With vdW-DF-cx, we obtain for SiSTe (No. 166) a calculated band gap of 0.00 eV. Calculations on NiFe₃B₂ (No. 42) with vdW-DF yield a calculated band gap of 0.00 eV. With hybrid DFT (HSE06), we obtain for Y2Cu3Zn (Cm) a calculated band gap of 0.00 eV. With hybrid DFT (HSE06), we obtain for Sn₃S₂Se₄ (No. 164) (at the lattice parameters of Zr₃S₂Se₄) a calculated band gap of 1.31 eV. With hybrid DFT (HSE06), we obtain for BiLi₂CsBr₆ (No. 148) (+0.5% equibiaxial strain in (10-10)) a calculated band gap of 4.24 eV. Calculations on Mo₃Co (No. 71) (+1% strain along the [001] axis, no transverse cell relaxation) with HISS yield a calculated band gap of 0.00 eV. With HSEsol, we obtain for ordered MnCo₂In₁.₅Ga₁.₅ (No. 139) a calculated band gap of 0.00 eV. Calculations on ZnPdHf₄ (No. 65) with BLYP yield a calculated band gap of 0.00 eV. With MVS, we obtain for ordered TaSnS₃.₅Se₀.₅ (No. 156) (+0.75% strain applied along the [11-20] axis) a calculated band gap of 0.00 eV. Calculations on ScY₃Sr₂O₈ (No. 31) with hybrid DFT (HSE06) yield a calculated band gap of 5.24 eV. With DFT (r2SCAN), we obtain for ordered Ge₀.₃₇₅Si₀.₆₂₅ (No. 115) a calculated band gap of 0.70 eV. With vdW-DF2, we obtain for CdMg₂CaO₄ (No. 65) (+3% equibiaxial strain in (001)) a calculated band gap of 1.75 eV. Calculations on VNbN₂ (No. 44) (+2.4% strain along the [001] axis, no transverse cell relaxation) with PBEsol+DMFT yield a calculated band gap of 0.00 eV. With DFT (LDA), we obtain for RbAu (Fm-3m) (on the lattice of CsAu) a calculated band gap of 2.05 eV. With hybrid DFT (HSE06), we obtain for MoMnFeAl (P4mm) (+2.4% biaxial strain in the (100) plane) a calculated band gap of 0.00 eV. Calculations on ordered Ti₂CoAl₁.₅Ga₁.₅ (No. 139) with BLYP yield a calculated band gap of 0.00 eV. With DFT (LDA), we obtain for SnZrHfN (No. 187) a calculated band gap of 0.00 eV. With B1WC, we obtain for MgB₂GeO₆ (No. 148) a calculated band gap of 6.28 eV. With DFT (r2SCAN), we obtain for Cs2Au2ZnHgTe4 (C222) a calculated band gap of 1.29 eV. With HSEsol, we obtain for Zr₃SeS₂H₃Cl₃ (No. 8) a calculated band gap of 2.78 eV. With PBEsol+DMFT, we obtain for PtPd₃Co₄ (No. 139) a calculated band gap of 0.00 eV. Calculations on Au₈WTa (No. 65) with r2SCAN+SOC yield a calculated band gap of 0.00 eV. With DFT (PBEsol), we obtain for Mn2FeHf3Sb6 (P-31m) a calculated band gap of 0.00 eV. Calculations on ordered Ga₀.₇₅Al₀.₂₅Sb₀.₂₅As₀.₇₅ (No. 6) with PBE0 yield a calculated band gap of 1.56 eV. Calculations on SiSSe (No. 12) (-1.5% equibiaxial strain in (001)) with DD-r2SCANH yield a calculated band gap of 4.29 eV. With DFT (r2SCAN), we obtain for MoZr₂CN (No. 5) a calculated band gap of 0.00 eV. Calculations on cobalt monosilicide (No. 166) with GAM yield a calculated band gap of 0.00 eV. With rev-vdW-DF2, we obtain for ordered Ge₀.₅Sn₀.₅S₁.₅Te₀.₅ (No. 156) a calculated band gap of 0.00 eV. With r2SCAN+D3(BJ)-ATM, we obtain for Zn₃BeO₄ (No. 121) (under 2.5 GPa pressure) a calculated band gap of 2.19 eV. With hybrid DFT (HSE06), we obtain for zinc metasilicate ilmenite a calculated band gap of 5.97 eV. With DD-RSH-CAM, we obtain for Ga₂MgSe₃Te (No. 1) a calculated band gap of 2.92 eV. With DFT (r2SCAN), we obtain for TiZrHfN₃ (No. 5) a calculated band gap of 0.00 eV.